Crystal; Symmetry; System; Functional; Remark; Result; experiment
Pt₃SSe₂Te₃; P3m1; +1% uniaxial strain along [1-100]; r2SCAN+rVV10; -; density of states within about 0.2 eV of the Fermi energy 0.291 states/eV per atom; -
Pd₅AgS; P4/mmm; -; GAM; doubtful; density of states within about 0.2 eV of the Fermi energy 0.553 states/eV per atom; -
Pb₂SiGe₂; Cm; on the lattice of Sn2SiGe2; HSE06; -; density of states within about 0.2 eV of the Fermi energy 0.098 states/eV per atom; -
CeCoGe3; I4mm; -; r2SCAN+SOC; -; density of states within about 0.2 eV of the Fermi energy 1.202 states/eV per atom; -
D022-Mn₃Ga; I4/mmm; +1% uniaxial strain along [001]; PBEsol; -; "density of states within about 0.2 eV of the Fermi energy 0.858 states/eV per atom; mean Fermi speed 2.814 10⁵ m/s; spin polarization P close to the Fermi level -49.02 %; largest local magnetic moment (spin contribution) 2.556 Bohr magnetons; strain energy 0.327 meV atom⁻¹; uniaxial stress (+ tensile, − compressive) 1.122 GPa"; unstrained Mn3Ga (D0_22, I4/mmm): ordered moment 3.29 μB (for Mn, 2b site, total magnitude, tilted 21 deg from c-axis, neutron diffraction)
Mn2CoGa; F-43m; -; rSCAN; -; "density of states within about 0.2 eV of the Fermi energy 0.243 states/eV per atom; mean Fermi speed 6.902 10⁵ m/s; spin polarization P close to the Fermi level 72.34 %; largest local magnetic moment (spin contribution) 3.619 Bohr magnetons"; -
MoAu₅; Cmmm; -; PBEsol; "not the ground state; doubtful: two programs disagree under PBEsol"; density of states within about 0.2 eV of the Fermi energy 0.813 states/eV per atom; -
CrAsSiO; P4/nmm; -; PBEsol; doubtful; density of states within about 0.2 eV of the Fermi energy 0.277 states/eV per atom; -
TiNbVW; F4̄3m; at 1.5 GPa; r2SCAN; -; "density of states within about 0.2 eV of the Fermi energy 1.594 states/eV per atom; mean Fermi speed 3.893 10⁵ m/s"; -
Lu₂PdAg; P4/mmm; -; LAK; doubtful; "density of states within about 0.2 eV of the Fermi energy 0.521 states/eV per atom; mean Fermi speed 7.206 10⁵ m/s"; -
Ba₄SnP; P4/mmm; -; MS1; -; density of states within about 0.2 eV of the Fermi energy 0.596 states/eV per atom; -
V₂Mn; I4/mmm; -1.5% biaxial strain in the (110) plane; r2SCAN; -; "density of states within about 0.2 eV of the Fermi energy 0.461 states/eV per atom; mean Fermi speed 5.236 10⁵ m/s; strain energy 6.488 meV atom⁻¹; avg. in-plane stress (+ = tension) -5.922 GPa"; -
ZrNbP; I4/mmm; -; HSE06; doubtful: the k-mesh, or the interpolation on it, may be too coarse; density of states within about 0.2 eV of the Fermi energy 0.472 states/eV per atom; -
WRu₂Co; P4/mmm; -; MS2; -; "density of states within about 0.2 eV of the Fermi energy 0.742 states/eV per atom; mean Fermi speed 4.159 10⁵ m/s"; -
Mg2TiGeSe6; R3; -; PBEsol; -; "density of states within about 0.2 eV of the Fermi energy 0.145 states/eV per atom; G_Hill 19.19 GPa; VRH-averaged elastic modulus E 52.25 GPa; elastic modulus C11 94.11 GPa; elastic modulus C12 63.30 GPa; elastic modulus C13 41.93 GPa"; -
Hf₂Ru₆B; Fm3̄m; on the lattice of Nb2Ru6B; r2SCAN; -; density of states within about 0.2 eV of the Fermi energy 1.047 states/eV per atom; -
CuInAg; P21/m; -; HSEsol; -; density of states within about 0.2 eV of the Fermi energy 0.215 states/eV per atom; -
RhNiAl₂; Fm3̄m; -; PBEsol; -; "density of states within about 0.2 eV of the Fermi energy 0.610 states/eV per atom; mean Fermi speed 4.906 10⁵ m/s"; -
NbW₂Mo; F4̄3m; -; LDA; doubtful; density of states within about 0.2 eV of the Fermi energy 0.400 states/eV per atom; -
AgCuCdPbSe₄; I4̄; -; r2SCAN+SOC; -; density of states within about 0.2 eV of the Fermi energy 0.184 states/eV per atom; -
rhombohedral LaFeO₃; -; at 5 GPa; PBEsol; -; "density of states within about 0.2 eV of the Fermi energy 0.562 states/eV per atom; spin polarization P close to the Fermi level -61.07 %; largest local magnetic moment (spin contribution) 2.302 Bohr magnetons"; LaFeO3 (Pnma) at ambient pressure: ordered moment 4.6 μB (for Fe)
TiS; P63/mmc; -; SCAN+rVV10; -; "density of states within about 0.2 eV of the Fermi energy 0.569 states/eV per atom; mean Fermi speed 2.784 10⁵ m/s"; -
Nb₅Pt₃; Cmmm; -; HSE03; -; density of states within about 0.2 eV of the Fermi energy 0.638 states/eV per atom; -
LiNi2P2; I4/mmm; +4.5% biaxial strain in the (001) plane, other dimensions held; PBEsol; -; "density of states within about 0.2 eV of the Fermi energy 0.532 states/eV per atom; strain energy 40.29 meV atom⁻¹; avg. in-plane stress (+ = tension) 10.26 GPa"; -